Calculations on KTiBr4 (P-1) with r2SCAN+U+rVV10 yield a closest Ti–Br contact distance of 2.49 Å and a closest K–Br contact distance of 3.21 Å. Calculations on C12H8N2O6S (P2_1, monoclinic) with r2SCAN+rVV10 yield an average atomic basin volume of carbon from Bader analysis of 10.7 Å^3, an average atomic basin volume of hydrogen from Bader analysis of 5.9 Å^3, an average atomic basin volume of oxygen from Bader analysis of 16.8 Å^3, an average atomic basin volume of nitrogen from Bader analysis of 6.7 Å^3 and an average atomic basin volume of sulfur from Bader analysis of 6.8 Å^3. Calculations on Co1 Er2 Si2 (C2/m, monoclinic) with DFT-r2SCAN yield a reflectivity at 450 nm of 42 %, a reflectivity at 550 nm of 44 %, a reflectivity at 633 nm of 47 % and a reflectivity at 650 nm of 47 %. With r2SCAN+U, we obtain for Sr3FeTa2O9 (C2/m) an effective mass of electrons at an angle of 2° to the crystallographic c axis of 1.1 m₀ and an effective electron mass m*_e (⊥ to that direction) of 0.75 m₀. Calculations on CsSn (P-43n) with DFT-r2SCAN yield an average QTAIM charge of Cs of 0.70 e and an average QTAIM charge of Sn of -0.70 e. With r2SCAN + spin-orbit coupling, we obtain for stannite Cu2MnSnS4 (I-42m, tetragonal) a magnetocrystalline anisotropy K of 0.047 MJ/m³ and a magnetocrystalline anisotropy (MCA) of 0.048 meV per magnetic atom. With r2SCAN+rVV10, we obtain for Ac1 As2 Au2 K1 (P-3m1, trigonal) a density of states at the Fermi energy including spin-orbit interaction of 0.05 per eV per atom. With DFT-HSE06, we obtain for thortveitite-type Cd2As2O7 (C2/m) a calculated smallest valence-to-conduction band separation at the same k-point of 4.18 eV and a calculated fundamental gap including spin–orbit effects of 3.69 eV. With DFT-r2SCAN, we obtain for YZrCu4 (P4/mmm) an average atomic basin volume of yttrium from Bader analysis of 15.2 Å^3, an average atomic basin volume of zirconium from Bader analysis of 14.7 Å^3 and an average atomic basin volume of copper from Bader analysis of 17.0 Å^3. With DFT-HSE06, we obtain for Ag1 Cl6 Mo1 Rb1 (P312, trigonal) a calculated E_gap of 1.1 eV. With DFT-r2SCAN, we obtain for Pt1 Rh4 Y5 (P4/mmm, tetragonal) a Re ε_r at 633 nm wavelength of -4.9 and an optical dielectric constant (imaginary part, 633 nm) of 9.4. With r2SCAN+U, we obtain for Ag1 Al1 Cu1 F6 (C2/c, monoclinic) a zz component of the Al electric-field-gradient tensor in its principal axis system of -0.55 ×10²¹ V/m², an asymmetry parameter η of the Al EFG tensor of 0.56, an absolute value of the nuclear quadrupole coupling constant of aluminum of 1.96 MHz and a frequency of the uppermost Al NQR line of 0.559 MHz.